Computed values

Formula, Space group, System, Method, Remark, Result
HfB2, P6/mmm, "Ir migration by the vacancy mechanism, on Hf's site, paired with a vacancy of Hf", optB86b-vdW on r2SCAN geometries, not checked against measurements; activation energies built on it missed their lab check, "migration barrier within the (001) plane 5.04 eV; upper-bound activation energy for migration in three dimensions 8.39 eV; highest transition-state energy among the impurity hops, referenced to the ground-state impurity–vacancy complex 2.71 eV"
orthorhombic rhodium silicide, "Pnma, no. 62", "Nb diffusion via vacancies, on Rh's site, paired with a vacancy of Rh, axes b < a < c", RPBE on r2SCAN geometries, not checked against measurements; an upper bound; activation energies built on it missed their lab check, "migration energy along [010] 2.51 eV; upper-bound activation energy for migration in three dimensions 2.73 eV; highest transition-state energy among the impurity hops, referenced to the ground-state impurity–vacancy complex 1.67 eV"
cubic nickel disilicide, "Fm-3m, no. 225", "V_Ni migration, self-diffusion", RPBE on r2SCAN geometries, not checked against measurements; activation energies built on it missed their lab check, Em (3D) 2.95 eV
cubic yttria, -, "Ga_i migration, path: the lowest for long-range travel, charge +3", r²SCAN, not checked against measurements, "migration barrier Em 1.39 eV; ΔVm (> 0 if the migration barrier rises under compression) -3.6 Å3; rate of change of the diffusion barrier with equibiaxial tensile strain in the (001) plane, lowest value over orientations -17 meV/%; rate of change of the diffusion barrier with equibiaxial tensile strain in the (001) plane, highest value over orientations 70 meV/%; lower limit over orientations of the slope of hopping barrier versus tensile strain, uniaxial loading along [110] -51 meV/%; max. dE_m/dε over orientations (uniaxial stress ∥ [110], tensile ε > 0) 86 meV/%"
zircon-type ZrSiO4, -, "Pd_i migration, path: the lowest for long-range travel along one line, charge 0", r²SCAN, not checked against measurements, migration barrier Em 0.06 eV
diffusion of the interstitial C along the coincidence interface of C54 TiSi2(001) with two sheets of graphene, -, "matched at 1:4 surface cells, rotated by 0.1°, graphene strained by -2.8% and -3.4%, with a the shortest axis and c the longest", r2SCAN+rVV10, the same calculation in r2SCAN missed its lab check; an idealized interface; a path might leave an antisite behind; some host atoms leave their sites in the lowest form, "migration barrier along [110] 1.77 eV; migration energy barrier for the in-plane direction perpendicular to [110] 1.77 eV; lowest activation energy for migration along the boundary minus that in the bulk 0.78 eV; migration barrier in the easiest direction minus the bulk's, plus the segregation energy -0.79 eV"
tetragonal Ti2CN, "I4_1/amd, no. 141", "migration of the Cr_Ti–V_Ti pair, an ordered alloy", optB86b-vdW on r2SCAN geometries, not checked against measurements; activation energies built on it missed their lab check, "Em (3D) 4.12 eV; highest transition-state energy among the impurity hops, referenced to the ground-state impurity–vacancy complex 3.81 eV"
trigonal divanadium nitride, "P-31m, no. 162", "Ta diffusion via vacancies, on V's site, paired with a vacancy of V", optB86b-vdW on r2SCAN geometries, not checked against measurements; activation energies built on it missed their lab check, "migration barrier within the (001) plane 2.76 eV; upper-bound activation energy for migration in three dimensions 2.80 eV; highest transition-state energy among the impurity hops, referenced to the ground-state impurity–vacancy complex 2.48 eV"
hexagonal niobium nitride, "P-6m2, no. 187", "Sn diffusion via vacancies, on N's site, paired with a vacancy of N", PBEsol on r2SCAN geometries, not checked against measurements; an upper bound; activation energies built on it missed their lab check, "migration barrier within the (001) plane 3.66 eV; upper-bound activation energy for migration in three dimensions 4.84 eV; highest transition-state energy among the impurity hops, referenced to the ground-state impurity–vacancy complex 3.07 eV"
diffusion of the pair of substitutional Ge and a vacancy on Si sites along the (211) twin boundary in C11b WSi2, -, -, RPBE, not checked against measurements, migration barrier along [1-20] 1.65 eV; migration barrier along [21-5] 1.65 eV; lowest activation energy for migration along the boundary minus that in the bulk 0.90 eV
diffusion of the interstitial N along the coincidence interface of Si-terminated NiSi2(111) with Si-terminated 3C-SiC(111), -, "matched at 9:13 surface cells, rotated by 13.9°, SiC strained by 2.9% and 2.9%", GGA-PBEsol, the same calculation in r2SCAN missed its lab check; an idealized interface, "migration barrier along [-101] 1.72 eV; migration barrier along [1-21] 1.72 eV; lowest activation energy for migration along the boundary minus that in the bulk 1.36 eV; migration barrier in the easiest direction minus the bulk's, plus the segregation energy -0.36 eV"
TaN, P-62m, "Ag migration by the vacancy mechanism, on Ta's site, paired with a vacancy of Ta", optB86b-vdW on r2SCAN geometries, not checked against measurements; activation energies built on it missed their lab check, "migration energy along [001] 4.26 eV; upper-bound activation energy for migration in three dimensions 5.69 eV; highest transition-state energy among the impurity hops, referenced to the ground-state impurity–vacancy complex 4.12 eV"
tetragonal Ta4N5, "I4/m, no. 87", Fe_i migration, PBEsol on r2SCAN geometries, not checked against measurements; a lower path may be missing, "Em (3D) 4.69 eV; formation energy of the highest transition state for Fe migration, referenced to bulk Fe 6.65 eV"
trigonal ditungsten carbide, "P-31m, no. 162", "Ge diffusion via vacancies, on W's site, paired with a vacancy of W", RPBE on r2SCAN geometries, not checked against measurements; activation energies built on it missed their lab check, "migration energy along [001] 3.12 eV; upper-bound activation energy for migration in three dimensions 3.58 eV; highest transition-state energy among the impurity hops, referenced to the ground-state impurity–vacancy complex 2.83 eV"
cubic platinum dialuminide, "Fm-3m, no. 225", "Sb diffusion via vacancies, on Al's site, paired with a vacancy of Al", RPBE on r2SCAN geometries, not checked against measurements; activation energies built on it missed their lab check, "Em (3D) 1.21 eV; highest transition-state energy among the impurity hops, referenced to the ground-state impurity–vacancy complex 1.21 eV"
diffusion of the Si self-interstitial along the coincidence interface of B20 CoSi(001) with N-terminated TiN(111), -, "matched at 6:15 surface cells, rotated by 0°, TiN strained by 1.5% and -2.4%", GGA-PBEsol, "the same calculation in r2SCAN missed its lab check; an idealized interface; the defect's lowest form includes an antisite, and might come apart; not relaxed in its magnetic state; the interface was relaxed in a higher electronic state", migration barrier along [100] 1.19 eV
RhAl, Pm-3m, "Ni migration by the vacancy mechanism, on Al's site, paired with a vacancy of Al", optB86b-vdW on r2SCAN geometries, not checked against measurements; activation energies built on it missed their lab check, "Em (3D) 2.72 eV; highest transition-state energy among the impurity hops, referenced to the ground-state impurity–vacancy complex 2.72 eV"
hexagonal molybdenum phosphide, "P-6m2, no. 187", "Cd diffusion via vacancies, on Mo's site, paired with a vacancy of Mo", RPBE on r2SCAN geometries, not checked against measurements; a structure wasn't relaxed in its final electronic state; a saddle isn't fully relaxed; activation energies built on it missed their lab check, "migration barrier within the (001) plane 3.76 eV; upper-bound activation energy for migration in three dimensions 5.26 eV; highest transition-state energy among the impurity hops, referenced to the ground-state impurity–vacancy complex 0.54 eV"
TiAlN2, I41/amd, "Ta migration by the interstitial mechanism, an ordered alloy", r²SCAN, not checked against measurements; a lower path may be missing, "Em (3D) 3.64 eV; formation energy of the highest transition state for Ta migration, referenced to bulk Ta 12.68 eV"
diffusion of the interstitial H along the coincidence interface of Al3Sc(111) with N-terminated wurtzite AlN(000-1), -, "matched at 4:13 surface cells, rotated by 13.9°, AlN strained by 3.2% and 3.2%", GGA-PBEsol, the same calculation in r2SCAN missed its lab check; an idealized interface, "migration barrier along [10-1] 0.67 eV; migration barrier along [-12-1] 0.67 eV; lowest activation energy for migration along the boundary minus that in the bulk 0.47 eV; migration barrier in the easiest direction minus the bulk's, plus the segregation energy -0.44 eV"
RuTi, Pm-3m, "Ga migration by the vacancy mechanism, on Ti's site, paired with a vacancy of Ti", r²SCAN, not checked against measurements; an upper bound; activation energies built on it missed their lab check, "Em (3D) 2.68 eV; highest transition-state energy among the impurity hops, referenced to the ground-state impurity–vacancy complex 1.97 eV"
hexagonal Ta2AlC, "P6_3/mmc, no. 194", "Bi diffusion via vacancies, on Al's site, paired with a vacancy of Al", optB86b-vdW on r2SCAN geometries, not checked against measurements; activation energies built on it missed their lab check, "migration barrier within the (001) plane 0.68 eV; highest transition-state energy among the impurity hops, referenced to the ground-state impurity–vacancy complex 0.47 eV"
zinc-blende gallium phosphide, -, "Co_i migration, path: the lowest for long-range travel, charge +1", GGA-PBEsol, not checked against measurements, migration barrier Em 0.49 eV
tetragonal dititanium nitride, "P4_2/mnm, no. 136", Cr_i migration, optB86b-vdW on r2SCAN geometries, not checked against measurements; a lower path may be missing, "migration energy along [001] 0.22 eV; upper-bound activation energy for migration in three dimensions 2.13 eV; formation energy of the highest transition state for Cr migration, referenced to bulk Cr 4.50 eV"
cubic hafnium carbide, "Fm-3m, no. 225", Ge_i migration, r²SCAN, not checked against measurements, "Em (3D) 2.88 eV; formation energy of the highest transition state for Ge migration, referenced to bulk Ge 9.77 eV; true interstitial energy above the ground-state configuration on a host lattice site 0.90 eV; activation energy for migration as a true interstitial, with no stop on a host atom's site 1.97 eV"
diffusion of the pair of substitutional Si and a vacancy on Al sites along the (101)[010] symmetric tilt grain boundary in θ-CuAl2, -, -, RPBE, not checked against measurements; a lower structure of the clean boundary exists, "migration barrier along [010] 0.74 eV; migration barrier along [-101] 0.74 eV; lowest activation energy for migration along the boundary minus that in the bulk 0.03 eV; migration barrier in the easiest direction minus the bulk's, plus the segregation energy -0.47 eV"
cubic tantalum carbide, -, "migration of the Nb_Ta–V_Ta pair, path: the lowest for long-range travel", RPBE, not checked against measurements, migration barrier Em 5.19 eV
hexagonal tantalum disilicide, "P6_222, no. 180", "vanadium diffusion via vacancies, on Ta's site, paired with a vacancy of Ta", optB86b-vdW on r2SCAN geometries, not checked against measurements; an upper bound; activation energies built on it missed their lab check, "Em (3D) 5.41 eV; highest transition-state energy among the impurity hops, referenced to the ground-state impurity–vacancy complex 5.09 eV"
diffusion of the Si self-interstitial along the Σ5 (310)[001] symmetric tilt grain boundary in fluorite CoSi2, -, -, RPBE, "not checked against measurements; the defect's lowest form includes an antisite, and might come apart; may depend on the cell's width", migration barrier along [1-30] 2.07 eV
hexagonal niobium disilicide, "P6_222, no. 180", W_i migration, r²SCAN, not checked against measurements, "Em (3D) 0.85 eV; formation energy of the highest transition state for W migration, referenced to bulk W 6.04 eV"
cubic ScAl, "Pm-3m, no. 221", "Pt diffusion via vacancies, on Al's site, paired with a vacancy of Al", r²SCAN, "not checked against measurements; the whole cell distorts, so it may depend on the cell's size; an upper bound; activation energies built on it missed their lab check", "Em (3D) 2.85 eV; highest transition-state energy among the impurity hops, referenced to the ground-state impurity–vacancy complex 2.35 eV"
cubic titanium nitride, "Fm-3m, no. 225", Ir_i migration, r²SCAN, not checked against measurements, "Em (3D) 0.53 eV; formation energy of the highest transition state for Ir migration, referenced to bulk Ir 11.38 eV"